{"compound": "LaGaAl", "space_group": "C2/m", "method": "r²SCAN", "V/N [A^3/atom]": 23}
{"compound": "Pt1 Rh2 Ti3", "space_group": "P4/mmm, no. 123", "method": "GGA-PBEsol", "K0 [GPa]": 210}
{"compound": "P1 Pt3 Sr1", "space_group": "P4mm, no. 99", "method": "DFT-LDA", "mean density of states in a window of roughly ±0.2 eV centred on EF [states/eV per atom]": 0.550}
{"compound": "Cd1 Hg3 S8 Zn4", "space_group": "P3m1, no. 156", "method": "r²SCAN", "lowest Γ-point phonon frequency excluding acoustic modes (imaginary reported as negative) [cm^-1]": 16.19}
{"compound": "Au1 C1 Ti2", "space_group": "R3m, no. 160", "method": "rev-vdW-DF2", "V/N [A^3/atom]": 14}
{"compound": "Ga3 La1 Ni1", "space_group": "I4mm, no. 107", "method": "GGA-PBEsol", "lowest Γ-point phonon frequency excluding acoustic modes (imaginary reported as negative) [cm^-1]": 82.39}
{"compound": "C3 Si1 Sn1", "space_group": "R-3m, no. 166", "method": "SCAN", "mean density of states in a window of roughly ±0.2 eV centred on EF [states/eV per atom]": 0.108}
{"compound": "BaSrMgSb2", "space_group": "Cmc21", "method": "r²SCAN", "V/N [A^3/atom]": 36}
{"compound": "B1 Ni2", "space_group": "I4/mcm, no. 140", "system": "+2.4% uniaxial deformation along [001]", "method": "HISS", "mean density of states in a window of roughly ±0.2 eV centred on EF [states/eV per atom]": 0.324, "energy relative to the unstrained structure [meV per atom]": 4.547, "applied uniaxial stress (σ > 0 for tension) [GPa]": 7.283}
{"compound": "S3 V2", "space_group": "R-3c, no. 167", "method": "r²SCAN", "V/N [A^3/atom]": 16}
{"compound": "Na1 P1 Pt1 S4", "space_group": "I4/mcm, no. 140", "method": "r²SCAN", "ρ_calc [g cm⁻³]": 3.760, "mean NN distance [Å]": 2.249, "lattice parameter a [Å]": 7.318, "lattice constant c [Å]": 12.45, "mean Pt–neighbor distance (4 nearest neighbors) [Å]": 2.332}
{"compound": "Pd1 Rh2 Si2", "space_group": "P4/mbm, no. 127", "method": "TM", "E_form [eV/atom]": -0.8}